Computed values

With optB86b-vdW, we obtain for SrCdO₂ (space group P3₁21) (on the lattice of SrZnO2) a calculated lowest direct bandgap of 1.909 eV. With GGA-PBEsol, we obtain for Al$_2$PAs (space group Pmc2$_1$, No. 26) an atomic volume of 21.6 Å^3/atom. Calculations on Co$_8$AgPd (space group C2/m, No. 12) with EAM (force field) yield a transverse sound velocity v$_t$ of the polycrystalline aggregate of 2.344 km s⁻¹ and an elastic Debye temperature θ$_D$ of 340.8 K. With optB88-vdW, we obtain for GaBNP (space group P3m1) a reciprocal of the direction-averaged inverse hole effective mass of 0.407 m_0. With GGA-PBEsol, we obtain for Ga$_3$BP$_3$Sb (space group P3m1, No. 156) a lowest optical phonon frequency at Γ (imaginary shown as negative) of 40.74 cm⁻¹. With r2SCAN+D3(BJ)-ATM, we obtain for Li$_2$CdI$_4$ (space group P$\bar{4}$2m, No. 111) ((001) plane strained biaxially by -1.2%) an E(ε) − E(0) of 0.405 meV atom⁻¹ and an average in-plane normal stress (+ tensile, − compressive) of -0.153 GPa. Calculations on YTiNO$_2$ (space group I2$_1$2$_1$2$_1$, No. 24) with r2SCAN meta-GGA yield an atomic volume of 11.5 Å^3/atom. Calculations on Hf2IrPtCu2Al2 (space group P-4m2) with HISS yield a density of electronic states g(E) within roughly 0.2 eV on either side of the Fermi level of 0.385 states/eV per atom. With rev-vdW-DF2, we obtain for HfRuIrAl (space group F$\bar{4}$3m, No. 216) a polycrystalline longitudinal elastic wave velocity v$_l$ of 5.306 km s⁻¹, a transverse sound velocity v$_t$ of the polycrystalline aggregate of 2.983 km s⁻¹ and an elastic Debye temperature θ$_D$ of 398.2 K. Calculations on SiGe (space group P$\bar{6}$m2, No. 187) with DFT-LDA yield an atomic volume of 20.8 Å^3/atom. With GGA-PBEsol, we obtain for V$_2$Pb (space group I4/mmm, No. 139) a density of electronic states g(E) within roughly 0.2 eV on either side of the Fermi level of 0.684 states/eV per atom, a ⟨v$_F$⟩ of 2.998 10⁵ m/s, a VRH shear modulus G of 69.76 GPa, a Young's modulus E in the Hill approximation of 179.9 GPa, an elastic tensor component C$_{11}$ of 234.6 GPa and an elastic tensor component C$_{12}$ of 120.1 GPa. Calculations on Sc$_2$GaAlN$_4$ (space group P3m1, No. 156) with SevenNet-l3i5 (machine-learned potential) (remark: without LO-TO splitting) yield a highest Γ-point phonon frequency of 744 cm⁻¹. With r2SCAN+D3(BJ), we obtain for VN$_2$S$_6$ (space group R3, No. 146) an atomic volume of 17.2 Å^3/atom. With HSE06 hybrid DFT, we obtain for LaAlTa2O8 (space group Cmmm) a ΔE$_f$ of -3.06 eV/atom. Calculations on Pb5SnS4Se2 (space group P-3m1) (+2.4% biaxial strain in the (11-20) plane, other dimensions held) with GGA-PBEsol yield a lowest optical phonon frequency at Γ (imaginary shown as negative) of -53.97 cm⁻¹. Calculations on CaSc$_2$TiO$_6$ (space group R3, No. 146) with evGW@r2SCAN yield a calculated lowest direct bandgap of 6.896 eV. With r2SCAN+D3(BJ), we obtain for BaCu$_2$Al (space group R$\bar{3}$m, No. 166) a density of electronic states g(E) within roughly 0.2 eV on either side of the Fermi level of 0.480 states/eV per atom and a ⟨v$_F$⟩ of 6.019 10⁵ m/s. With r2SCAN+D3(BJ)-ATM, we obtain for Zn$_2$GeO$_4$ (space group I$\bar{4}$2m, No. 121) a calculated band gap of 2.67 eV. Experiment gives Zn2GeO4 (R-3) a band gap of 4.68 eV. Calculations on Pt$_2$MgGa (space group P4/mmm, No. 123) with GGA-PBEsol yield a density of electronic states g(E) within roughly 0.2 eV on either side of the Fermi level of 0.272 states/eV per atom, a VRH shear modulus G of 58.85 GPa, a Young's modulus E in the Hill approximation of 157.3 GPa, an elastic tensor component C$_{11}$ of 238.6 GPa, an elastic tensor component C$_{12}$ of 92.74 GPa and an elastic tensor component C$_{13}$ of 143.1 GPa. With HSE06 hybrid DFT, we obtain for Pb$_2$GeSe$_2$Te (space group P3m1, No. 156) a ΔE$_f$ of -0.40 eV/atom. Calculations on Ti2IClBr4 (space group Pm) with r2SCAN+D3(BJ) yield a crystallographic density D$_x$ of 4.112 g/cc, a mean NN distance of 2.523 angstrom, a length of lattice vector a of 6.571 angstrom, a lattice constant b of 5.988 angstrom, a c-axis length of 6.699 angstrom and an angle between the a and c axes of the conventional cell of 117.7 °. Calculations on La3SeS2 (space group P-3m1) with GGA-PBEsol yield a bulk modulus K of 85 GPa. Calculations on Zr$_2$TaSn (space group Cmcm, No. 63) with GGA-PBEsol yield an elastic Debye temperature θ$_D$ of 262.9 K. With DFT-LDA, we obtain for Ba$_2$AuSb (space group Fm$\bar{3}$m, No. 225) ((001) biaxial strain, ε$_∥$ = +4.5%, ε$_⊥$ = 0) an E(ε) − E(0) of 35.84 meV atom⁻¹ and an average in-plane normal stress (+ tensile, − compressive) of 3.712 GPa. With PET-OMat-S (machine-learned potential), we obtain for AgCuZnTiSe4 (space group I-4) a bulk modulus K of 56 GPa. With MACE-MPA-0 (machine-learned potential), we obtain for TaCo2P2 (space group P-3m1) a bulk modulus K of 180 GPa. Calculations on InAg2Sb (space group R-3m) with GGA-PBEsol yield a bulk modulus K of 71 GPa. With GGA-PBEsol, we obtain for TaVN$_2$ (space group Pmn2$_1$, No. 31) (remark: without LO-TO splitting) a highest Γ-point phonon frequency of 651 cm⁻¹. With BLYP+D3(BJ), we obtain for Zn$_3$S$_2$Se (space group I$\bar{4}$m2, No. 119) ((100) plane strained biaxially by -0.5%) a calculated lowest direct bandgap of 1.895 eV. With r2SCAN meta-GGA, we obtain for CoRh$_2$Pt (space group I$\bar{4}$m2, No. 119) an atomic volume of 13.6 Å^3/atom. With HSE06 hybrid DFT, we obtain for Mg$_3$ZnGe$_4$As$_8$ (space group P1, No. 1) a frequency of the highest optical mode at Γ in the computed cell of 302.8 cm⁻¹ and a ZnGeAs$_2$–MgGeAs$_2$ mixing energy (Pna21 endmembers as reference) of 5.273 meV atom⁻¹. With r2SCAN meta-GGA, we obtain for SrIr$_2$Zn (space group R$\bar{3}$m, No. 166) an electron-phonon resistivity at 300 K of 66.4 μΩ·cm.